Simulation summary

PBEsol predicts that Si: silicon with 1 C, 2 O and 1 H added, and 1 Si removed, structure db766e has an energy relative to the starting structure of 0.83 eV.